First-principles data

PtTcF6 (C2/m, monoclinic) | r2SCAN meta-GGA | energy of formation -1.86 eV per atom